Computed values

Sn$_2$BiSb$_3$Te$_8$ (space group Pm), 2D sheet, thickness of 2 layers by LDA => ionisation energy 4.89 eV
(001) yttrium orthoniobate surface (space group P2/c), 10.5 Å slab by HSE06@PBE => ionisation energy 8.40 eV
SnPtS$_2$Se$_2$ (space group C2/m), 2D sheet, thickness of 3 layers by LDA => ionisation energy 5.51 eV
(11-20) ordered In$_{0.5}$Al$_{0.5}$P$_{0.5}$Sb$_{0.5}$ surface (space group P3m1), 8.5 Å slab by PBEsol => ionisation energy 5.17 eV
boron antimonide, 2D sheet by PBEsol => ionisation energy 4.56 eV
ordered Sn$_{0.5}$Ge$_{0.5}$Bi$_2$Te$_4$ (space group C2/m), 2D sheet, thickness of 2 layers by vdW-DF-cx => ionisation energy 5.04 eV
(010) ordered Ga$_{0.25}$Al$_{0.75}$N surface (space group Cm), 6.3 Å slab by PBEsol => ionisation energy 5.91 eV
SnPtSSe3 (space group Pm), sheet, 2 layers by vdW-DF-cx (remark: doubtful) => ionisation energy 5.52 eV
GeSb2Te4 (space group R3m), sheet, 1 layer by r2SCAN+rVV10 (remark: doubtful) => ionisation energy 4.66 eV
ordered W$_{0.5}$Mo$_{0.5}$Se$_2$ (space group Cm), 2D sheet, layer count 1 by PBE0@PBE => ionisation energy 5.75 eV
ZrSnS$_4$, 2D sheet by HSE06 => ionisation energy 7.16 eV
(010) SnSi$_2$ surface (space group Imm2), film thickness: 6.2 Å, termination: H by PBEsol => ionisation energy 4.81 eV
GeBiSbTe4 (space group R3m, No. 160), freestanding sheet, 1L by rVV10 (remark: doubtful) => ionisation energy 4.83 eV
ordered WSe$_{0.25}$S$_{1.75}$, $\mathrm{V_{S}}^{0}$ center (site 2 of 3) in a sheet, 36-atom supercell by HSE06@PBE (remark: doubtful) => ionisation energy 5.98 eV
hafnium(IV) oxide, film, in (100) orientation,, ≈10 Å thick, O → Se substitution at the outermost O sites by PBEsol => ionisation energy 5.71 eV
GaInN2 (space group R-3m), (10-10) surface, 5.4 Å film by HSE06 => ionisation energy 4.85 eV